DFT results

Compound, Space group, Method, Result
Li3Fe2(PO4)2F2, P-1, r²SCAN+U, ΔE_f -2.5 eV per atom
ScPdIn5, P4/mmm, r2SCAN meta-GGA, ε_1 at 633 nm -9.8; imaginary dielectric function ε_2(633 nm) 31
MoO2Br2 (molybdenum dioxydibromide), Pmm2, r²SCAN+rVV10, "m*_DOS,h 2.2 m_0; effective density of states in the valence band at 300 K 8.3e+19 cm^-3; splitting of the top two valence bands 0.38 eV"
Y3AlTe6, Cmc2_1, r²SCAN+rVV10, electron effective mass m_e* along the a direction 0.25 m_0; m_e*[010] 1.1 m_0; effective electron mass in the c direction 1.5 m_0